DFT results

| formula | symmetry | case | theory | remark | effective activation energy at 300 °C of diffusion by the V vacancy, formation plus migration (along c) [eV] | effective activation energy at 300 °C of diffusion by the Si antisite-vacancy pair, formation plus migration (along c) [eV] |
|---|---|---|---|---|---|---|
| VSi2 | P6222, no. 180 | 0.2 at.% excess Si | r2SCAN + dilute-defect thermodynamics | this method missed its lab check on diffusion in compounds; a lower path may exist; uses lower magnetic states in which it wasn't relaxed | 4.76 | 4.60 |